Ga₂Y₃SiGe in Cm by r2SCAN -> heat of formation -0.82 eV atom⁻¹